Calculations on P3 Ti3 V2 [P6_3/mcm, hexagonal] with GGA-PBE yield a volume of 13.6 Å³/atom.
With r²SCAN, we obtain for Rb2 S2 Zn1 [Ibam, orthorhombic] a magnetic moment of 0.00 μB/atom.